First-principles data

Compound, Case, Functional, Shortest B-Ru distance from the solute [Å], Bader charge of the B solute [e], Voronoi volume of the B solute [Å³]
B at the (11-23)[1-100] symmetric tilt grain boundary of hcp Ru, "lowest-energy site, one solute atom per 0.83 nm²", r²SCAN, 2.14, -0.17, 9.4